{"formula": "CaFeRhGe2", "sg": "I-4m2", "xc": "DFT (r2SCAN)", "G [GPa]": 50.7, "modulus of elasticity in tension [GPa]": 130, "Poisson's ratio ν": 0.28, "theoretical density [g cm⁻³]": 6.53, "bulk modulus [GPa]": 100, "universal anisotropy index A^U": 0.12}
{"formula": "Bi3O3S", "sg": "#148", "xc": "DFT (r2SCAN)", "G [GPa]": 25.5, "modulus of elasticity in tension [GPa]": 59.5, "Poisson's ratio ν": 0.17, "theoretical density [g cm⁻³]": 8.31, "bulk modulus [GPa]": 29.2, "universal anisotropy index A^U": 0.71}
{"formula": "Co5Al", "sg": "Cmmm", "xc": "DFT (r2SCAN)", "G [GPa]": 104, "modulus of elasticity in tension [GPa]": 264, "Poisson's ratio ν": 0.27, "theoretical density [g cm⁻³]": 7.90, "bulk modulus [GPa]": 188, "universal anisotropy index A^U": 1.3}
{"formula": "Au3LaPd2", "sg": "#191", "xc": "DFT (r2SCAN)", "G [GPa]": 45.2, "modulus of elasticity in tension [GPa]": 122, "Poisson's ratio ν": 0.35, "theoretical density [g cm⁻³]": 13.1, "bulk modulus [GPa]": 132, "universal anisotropy index A^U": 0.18}
{"formula": "Y2S3", "sg": "P21/m", "lab value": "Y2S3 (monoclinic, P21/m): density 3.91 g/cm³", "xc": "DFT (r2SCAN)", "G [GPa]": 33.0, "modulus of elasticity in tension [GPa]": 86.4, "Poisson's ratio ν": 0.31, "theoretical density [g cm⁻³]": 3.91, "bulk modulus [GPa]": 75.3, "universal anisotropy index A^U": 0.61}
{"formula": "B4Mn2Mo3Ti", "sg": "#38", "xc": "DFT (r2SCAN)", "G [GPa]": 185, "modulus of elasticity in tension [GPa]": 445, "Poisson's ratio ν": 0.20, "theoretical density [g cm⁻³]": 7.62, "bulk modulus [GPa]": 249, "universal anisotropy index A^U": 0.21}
{"formula": "Ca3IrO6", "sg": "#14", "xc": "DFT (r2SCAN)", "G [GPa]": 62.0, "modulus of elasticity in tension [GPa]": 161, "Poisson's ratio ν": 0.29, "theoretical density [g cm⁻³]": 5.31, "bulk modulus [GPa]": 129, "universal anisotropy index A^U": 0.36}
{"formula": "Au3La", "sg": "#225", "xc": "DFT (r2SCAN)", "G [GPa]": 2.7, "modulus of elasticity in tension [GPa]": 8.0, "Poisson's ratio ν": 0.49, "theoretical density [g cm⁻³]": 13.5, "bulk modulus [GPa]": 90.8, "universal anisotropy index A^U": 4.6}
{"formula": "AsCoO6Ru", "sg": "#163", "xc": "r²SCAN+U", "G [GPa]": 78.1, "modulus of elasticity in tension [GPa]": 201, "Poisson's ratio ν": 0.29, "theoretical density [g cm⁻³]": 5.89, "bulk modulus [GPa]": 145, "universal anisotropy index A^U": 0.65}
{"formula": "Al5Au5La2", "sg": "#47", "xc": "DFT (r2SCAN)", "G [GPa]": 52.7, "modulus of elasticity in tension [GPa]": 136, "Poisson's ratio ν": 0.29, "theoretical density [g cm⁻³]": 9.77, "bulk modulus [GPa]": 110, "universal anisotropy index A^U": 0.06}
{"formula": "tetragonal FOY", "sg": "#129", "lab value": "FOY (phase not stated): density 5.18 g/cm³", "xc": "DFT (r2SCAN)", "G [GPa]": 56.9, "modulus of elasticity in tension [GPa]": 150, "Poisson's ratio ν": 0.32, "theoretical density [g cm⁻³]": 5.14, "bulk modulus [GPa]": 136, "universal anisotropy index A^U": 1.7}
{"formula": "Ni2Pt3Zn", "sg": "#123", "xc": "DFT (r2SCAN)", "G [GPa]": 85.6, "modulus of elasticity in tension [GPa]": 226, "Poisson's ratio ν": 0.32, "theoretical density [g cm⁻³]": 15.8, "bulk modulus [GPa]": 212, "universal anisotropy index A^U": 0.60}
{"formula": "AlAsFNaO4", "sg": "#15", "lab value": "density 3.9 g/cm³ (durangite, single crystal, approximate, from specific gravity)", "xc": "DFT (r2SCAN)", "G [GPa]": 64.6, "modulus of elasticity in tension [GPa]": 161, "Poisson's ratio ν": 0.25, "theoretical density [g cm⁻³]": 3.91, "bulk modulus [GPa]": 102, "universal anisotropy index A^U": 0.74}
{"formula": "Ni3RhSi2", "sg": "Pmc21", "xc": "DFT (r2SCAN)", "G [GPa]": 78.8, "modulus of elasticity in tension [GPa]": 212, "Poisson's ratio ν": 0.34, "theoretical density [g cm⁻³]": 8.09, "bulk modulus [GPa]": 223, "universal anisotropy index A^U": 0.65}
{"formula": "AuGaNi", "sg": "#63", "xc": "DFT (r2SCAN)", "G [GPa]": 41.7, "modulus of elasticity in tension [GPa]": 114, "Poisson's ratio ν": 0.36, "theoretical density [g cm⁻³]": 12.4, "bulk modulus [GPa]": 135, "universal anisotropy index A^U": 0.75}
{"formula": "CaGa6Pd", "sg": "#123", "xc": "DFT (r2SCAN)", "G [GPa]": 25.1, "modulus of elasticity in tension [GPa]": 67.8, "Poisson's ratio ν": 0.35, "theoretical density [g cm⁻³]": 6.25, "bulk modulus [GPa]": 73.7, "universal anisotropy index A^U": 0.25}